Formula  Method  Charge on the osmium centre in the product by Hirshfeld partitioning [e]
OsO4 + HI → OsO3(OH)I (addition, gas phase)  ωB97X-D3(BJ)  0.86